| crystal | symmetry | case | functional | remark | result |
|---|---|---|---|---|---|
| hydroxylated (0001) slab of wurtzite ZnO (bridging OH: 5.6 nm⁻²) | - | surface O atom (bonded to H and Zn; accepting an H bond from O; 0.7 Å above the adsorbate-free surface's top heavy atom) beside intact adsorbed H2S, at a coverage of 0.92/nm² | PBEsol ΔSCF on r2SCAN+rVV10 geometries | its lab check passed, but had no case like this; the slab has an unscreened polarization field; the slab's own field lowers the top's lines by roughly 0.2 eV against the substrate's; at best metastable, as a reacted form is lower; a bond of the surface opens | O 1s BE (vs. E_vac of the adsorbate-free surface, one-point calibration to experiment) 533.92 eV; O 1s chemical shift referenced to the substrate's own O 1s line 0.40 eV |
| a-InZnO (In:Zn = 5:1) | - | In atom (bonded to 5 O and 1 H; to 6 O without the defect; 2.29 Å from the defect) at an O vacancy holding two H (charge +2; as one H on metal and a hydroxyl; the missing O was bonded to 3 In; nearest metals In at 2.0 Å, In at 2.3 Å, In at 2.7 Å, Zn at 2.8 Å and In at 3.5 Å) | DFT-r2SCAN | such values missed their lab check, which had only other elements; a learned potential made the glass | ¹¹⁵In NQCC (C_Q) -316 MHz; electric-field-gradient (EFG) asymmetry η 0.31 |
| quartz (SiO2) | P3221, trigonal | boron–aluminum defect pair (B_Si–Al_Si), global-minimum configuration found for each charge state | DFT-HSE06 | the pair may not be bound; energies and stresses disagree on it; not checked against measurements | ΔV_rel (q = -2, EF = EV) -5.0 Å³; Ω_rel for q = -2 with EF at the conduction-band minimum -38.7 Å³ |
| CCHCHC(C)C* dissociation into CCHCHCC* and C* on Ir(211) with 3.7 preadsorbed O atoms per nm² | - | 1.09 nm² of surface per periodic cell | harmonic transition-state theory on RPBE//rev-vdW-DF2 | the layer rearranges into a higher form than its reference, and a lower one may exist | log10 of the forward rate coefficient in s⁻¹ at 200 °C -1.0; log10 of the forward rate coefficient in s⁻¹ at 300 °C 1.5; log10 of the forward rate coefficient in s⁻¹ at 400 °C 3.3; log10 of the backward rate constant in site⁻¹ s⁻¹ at 300 °C and unit coverages -2.0 |
| MgO | Fm-3m | Li on Mg's site next to interstitial H, charge -1, spin 1/2, about C3v symmetry, nucleus: Li with 1 H at 1.69 Å and 3 O at 2.00 Å, part of the defect, 1.69 Å from the atom with the most spin | DD-PBE0 on HSE06 geometries | this charge is never the stable one | a_iso(⁷Li) 19.9 MHz; anisotropic ⁷Li hyperfine constant b (A∥ = a + 2b) 4.22 MHz; quadrupole coupling constant χ(⁷Li) -0.05 MHz; net spin within the atom's Voronoi cell 0.012 electrons |
| thermal ALD of ZrSi2 on Si-terminated ZrSi2(021) (axes c < a < b) from ZrCp2Cl2, then SiHCl3, then H2 | - | doses: 10 Pa for 2 s then 100 Pa for 10 s then 100 Pa for 10 s, with 5 s purges | a mean-field microkinetic model on r2SCAN+rVV10//rev-vdW-DF2 (worse than guessing on published processes) | this model missed its lab check; the model has no sink for the precursor's carbon, so any that stays limits growth; some by-products' volatility is assumed; no growth of ZrSi2, with solid SiC favoured; that may be false, as this functional puts deposition too far uphill | net GPC (Si, 100 °C) 0.00 atoms/nm²; net GPC (Zr, 100 °C) 0.00 atoms/nm²; net GPC (Si, 200 °C) 0.00 atoms/nm²; net GPC (Zr, 200 °C) 0.00 atoms/nm² |
| *PF2O → *PFO + *F over Pt(111) | - | - | rev-vdW-DF2 | this method missed its lab check | Ea from the adsorbed reactant 1.62 eV |
| the reaction AlH(N(CH3)2)* → AlH* + N(CH3)2* on Al-terminated NiAl(100) | - | - | harmonic transition-state theory on optB88-vdW//rev-vdW-DF2 | the same calculation in rev-vdW-DF2 missed its lab check on barriers | log10 of the forward rate coefficient in s⁻¹ at 200 °C 6.4; log10 of the forward rate coefficient in s⁻¹ at 300 °C 7.6; log10 of the forward rate coefficient in s⁻¹ at 400 °C 8.5; log10 of the backward rate constant in site⁻¹ s⁻¹ at 300 °C and unit coverages 4.1 |
| clean p(2×2)-reconstructed Ge(100) surface with asymmetric dimers | - | band of the rock of CH3 bonded to Si (the highest in wavenumber of 3 such; 3 modes per cell) at the reacting site after the step SiMe3(NMe2) → SiMe3* + NMe2*, cell covering 1.3 square nanometres | r2SCAN+rVV10 | the product may have lower forms | minimum harmonic wavenumber among the band's modes 844 1/cm; harmonic wave number of the uppermost mode in the band 863 1/cm |
| gas-phase protolysis Mo((CH3)3CN)2Cl2 + CH3OH → Mo((CH3)3CN)2(CH3O)Cl + HCl | - | - | r2SCAN-D4//ωB97X-D3(BJ) | the same calculation in ωB97M-V missed its lab check on activation energies; the saddle lies below the separated products | ΔH‡(298 K) relative to separated reactants on the singlet surface 18.7 kJ mol⁻¹ |
| iridium interstitial in amorphous GeS2 | - | q = 0, average of the lowest-energy sites of the cells | r2SCAN+rVV10 on r2SCAN geometries | not checked against measurements; a learned potential made the glass; the guest binds to a flaw of the glass in some cells | solution energy relative to bulk Ir -0.02 eV; E_sol vs. isolated Ir atom -7.60 eV |
| bare α-Al2O3(1-102) | - | ordered monolayer of the alcohol C8H18O (R-OH → RO* + H*, R = octyl, H* on a surface anion), 2.74 molecules per nm², 2 per cell | rev-vdW-DF2 | this kind of calculation missed its lab check; such changes were mostly too negative | vacuum level shift ΔE_vac on coating, excluding band bending -0.54 eV |
| HfSiO4 | I41/amd | B on Si's site next to Ti on Hf's site, charge 0, spin 1/2, about Cs symmetry, nucleus: O with 1 Si at 1.64 Å, 1 Ti at 2.02 Å and 1 Hf at 2.31 Å, 2.84 Å from the atom with the most spin, mean of 2 alike | DFT-HSE06 | a lower, rearranged state exists | principal component of A(¹⁷O) with the smallest absolute value -0.63 MHz; ¹⁷O A-tensor eigenvalue of intermediate magnitude -0.93 MHz; ¹⁷O HFC principal value Aii (greatest in magnitude) -9.85 MHz; A_iso^core(¹⁷O) 2.34 MHz |
| hydroxyl-covered β-Ga2O3(010) surface bearing 5.8 terminal and 5.8 bridging OH groups nm⁻² | - | reaction O-H* + Ga(acac)3 → O-Ga(acac)2* + Hacac (first ligand exchange), cell cross-section 1.37 nm² parallel to the surface | RPBE//r2SCAN+rVV10 | not checked against measurements; a bond of the adsorbed molecule has already changed; that state lies past the path's highest saddle | energy of adsorption before reaction, with negative values for bound states 1.69 eV |
| bixbyite In2O3 | Ia-3 | Os on In's site, charge +3, spin 1, on the In site with 6 O at a mean 2.19 Å, about C2 symmetry, nucleus: Os with 6 O at 1.85 to 2.08 Å, part of the defect and with the most spin | DD-PBE0 on HSE06 geometries | - | net spin within the atom's Voronoi cell 1.298 electrons |
| adsorbate-free Al(111) surface | - | ordered monolayer of the phosphonic acid C4H11O3P (R-PO(OH)2 → RPO3* + H2, R = butyl), 4.84 × 10¹⁴ molecules/cm², 1 per cell | optB88-vdW on rev-vdW-DF2 geometries | not checked against measurements; noisy by about 0.05 eV | substrate work function before coating 4.26 eV |
| ordered Hf0.5Zr0.5O2 | Pc, monoclinic | vacancy–gallium defect pair (Vac_O–Ga_Hf), at an O site coordinated by 2 Hf and 1 Zr (mean distance 2.11 Å), magnetic moment 1 μB in charge state 0 and 0 μB in charge state -1 | DD-r2SCAN | one charge is never the lowest (negative U); the host also self-traps holes; such values missed their lab check | vertical emission energy for recombination of a valence band hole with the defect in charge state -1 2.01 eV; vertical photoionisation energy for hole release from charge state 0 5.41 eV |
| monolayer CuAlP2Se6 in the CuInP2S6 structure | - | second-lowest form kept from a search in a 1×2 cell, on the polar form's lattice, space group P21 | r2SCAN+rVV10 | not checked against measurements; only roughly relaxed, and may have returned to the polar or another known form | total energy referenced to the polar configuration 3 meV per 10-atom cell; magnitude of the potential step across it 0.00 V; height difference h between the uppermost and lowermost atomic planes 3.78 angstrom |
| bare θ-TaN(0001), ending in Ta | - | Si atom (in C4H12NSi; bonded to N and 2 C, and to 2 Ta of the surface) of reacted SiMe3(NMe2) (split into C4H12NSi (on Ta), CH2 (on Ta) and H (on Ta)), at a coverage of 1.12/nm² | r2SCAN ΔSCF on r2SCAN+rVV10 geometries | not checked against measurements; the surface is metastable, as it has a lower form; other products may be lower | core-level Si 2p3/2 binding-energy shift (relative to Si bonded to N and 3 C in gaseous SiMe3(NMe2), after adding the adsorbate-free surface's work function) -0.59 eV; initial-state part of the Si 2p3/2 shift (relative to Si bonded to N and 3 C in gaseous SiMe3(NMe2), after adding the adsorbate-free surface's work function) 2.14 eV; final-state (screening) part of the Si 2p3/2 shift (relative to Si bonded to N and 3 C in gaseous SiMe3(NMe2), after adding the adsorbate-free surface's work function) -2.73 eV |
| InP(110) slab, initially bare, with N surface coverage of 4.1 atoms per square nanometre | - | reaction 1/2 N2(g) → N(surface), simulation cell with a 1.47 nm² cross-section parallel to the surface | rev-vdW-DF2//r2SCAN+rVV10 | r2SCAN+rVV10 missed its lab check on metals; a rebuilt layer, which a real surface needn't reach | integral reaction energy at this coverage, averaged from zero coverage 0.11 eV; mean reaction energy between 2.7 nm⁻² and this coverage 0.11 eV |
| zincblende ZnS | F-43m, cubic | interstitial titanium | DFT-r2SCAN | the spin is unsure; a lower state may be missing | Ti site-projected magnetic moment inside the PAW augmentation sphere, defect charge +1 1.96 Bohr magnetons |
| clean InAs(110) surface | - | etch step *AsH + HF(g) → F (on 1 In) + *AsH-H (HF splitting its H-F bond; once the site has reacted with 1 HF), computational cell spanning 1.57 nm² in the surface plane | HSE06-D3(BJ)//r2SCAN+rVV10 | not checked against measurements | energy change on adsorption of the intact reactant (negative if bound) -1.08 eV |
| monoclinic HfO2 | P21/c | Mg on Hf's site next to Nb on Hf's site, in its lowest form at each charge | DD-r2SCAN | the pair may not be bound; its two charges lie on unlike sites or axes; not checked against measurements | ε(-2/-3) − Ev 5.45 eV; dε(-2/-3)/dP, referenced to the VBM 34 meV/GPa; d[EC − ε(-2/-3)]/dP -26 meV/GPa |
| Mo thermal ALD on Mo(111) (precursor: Mo(C5H5)(CO)2(NO), reactant: NH3) | - | doses: 10 Pa for 2 s then 100 Pa for 10 s, with 5 s purges | a mean-field microkinetic model on RPBE//rev-vdW-DF2 (worse than guessing on published processes) | this model missed its lab check; the precursor already loosens a ligand as it lands; the model has no sink for the precursor's carbon, so any that stays limits growth; saturation is unsure, as dense layers rebuild the surface; no growth of Mo, with solid C favoured; that may be false, as this functional puts deposition too far uphill | net GPC (Mo, 100 °C) 0.0095 atoms/nm² |
| the reaction Ti(CH3)2Cp2(g) + 6 Al(CH3)2Cl(g) + 13/2 H2(g) → Al3Ti(s) + 3 Al(CH3)Cl2(g) + 2 CpH(g) + 11 CH4(g) | - | - | rev-vdW-DF2 | this method missed its lab check, putting depositions too far uphill | ΔEel for the reaction -6.53 eV; ΔG at 200 °C with each gas at 1 bar -6.29 eV; ΔG at 300 °C with each gas at 1 bar -6.43 eV; ΔG at 400 °C with each gas at 1 bar -6.53 eV |
| vacant O site with Cl introduced at the defect near the boundary between Si4O5N2 and (001)-oriented Si | - | z = 0.3 Å into amorphous Si4O5N2, with z = 0 at interface 1 | DFT-HSE06 | one site in one model; its depth differs with its charge | total spin magnetisation in charge state 0 1 Bohr magnetons; nearest-neighbor distance of the Cl atom, to Si, charge state 0 2.003 angstrom; partial charge of the chlorine atom from intrinsic atomic orbitals, charge state 0 -0.28 e; peak single-atom spin from Hirshfeld population analysis, on Si, in the 0 charge state 0.55 Bohr magnetons |
| In-Ga-Zn oxide (amorphous, 1:1:2 metal atomic ratio) | - | O atom (bonded to 1 In, 1 Ga and 1 Zn; 3.72 Å from the defect) at an O vacancy (charge 0; the missing O was bonded to 2 In and 1 Ga; nearest metals Ga at 1.5 Å, In at 1.7 Å, In at 2.2 Å, Ga at 3.3 Å and Ga at 3.5 Å) | LAK on r2SCAN geometries | such values missed their lab check; a learned potential made the glass | ¹⁷O QCC (C_Q) 3.64 MHz |
| amorphous SiOₓ with x = 1.75 (modelled as Si40O70) | - | reaction Si-O + HCl → Si-Cl + H-O of one molecule with one Si-O bond, at one 1.64 Å bond picked for a low product, with the attacked Si bonded to 3 O and 1 Si, and the leaving O to 2 Si at an angle of 139° to the bond | r2SCAN+rVV10 | this method missed its lab check on reaction energies; the glass is a bond-switching model | ΔG of reaction at 25 °C, 1 bar per gas 0.21 eV; ΔG of reaction at 400 °C, 1 bar per gas 0.77 eV; ΔG of reaction at 900 °C, 1 bar per gas 1.48 eV |
| TiN/o-ZrO2/TiN stack in short circuit ((001)-oriented Pca2_1 film, Ti-terminated (111) electrodes) | - | 8 cation planes thick, rock-salt TiN strained to fit the film, abrupt single-domain model, polarization counted from cubic fluorite, with 1 O added for each outermost cation at its top interface, polarized toward the top interface | RPBE on r2SCAN+rVV10 geometries | not checked against measurements; a band edge is near the Fermi level in r2SCAN+rVV10, so carriers may spill into the film in the reference capacitor; electrons in the film probably pin an interface's barrier in the reference capacitor | top-contact Schottky barrier for electrons minus that of the stoichiometric contact 0.82 eV |
| O-deficient, Gd-doped monoclinic Hf0.75Zr0.25O2 (P21/c), 6.25% of cation sites holding Gd and 1.56% of O sites empty for charge neutrality | - | stress-free, Hf23Zr7Gd2O63 SQS supercell, one configuration | DFT-PBEsol | not checked against measurements; 4f levels left out | calculated energy band gap (counting any defect levels) 3.8 eV |
| monoclinic ZrO2 | P21/c, monoclinic | fluorine–nitrogen defect pair (F_i–N_O), charge -1, spin 1/2, on the O site with 3 Zr at a mean 2.09 Å, about C1 symmetry, nucleus: Zr with 7 O at 2.05 to 2.29 Å, 4.4 Å from the atom with the most spin | DD-PBE0 on HSE06 geometries | this charge is never the stable one | CQ(⁹¹Zr) -29.6 MHz; net spin within the atom's Voronoi cell 0.004 electrons |
| diffusion of the pair of substitutional Sn and a vacancy on Si sites in bulk C11b MoSi2 | - | - | DFT-r2SCAN | not checked against measurements | migration energy 0.85 eV |